| compound | symmetry | functional | volume [Å³ per atom] |
|---|---|---|---|
| Ti2NbGeC | #63 | GGA-PBEsol | 13.8 |
| LiCuSi | #194 | r²SCAN | 12.9 |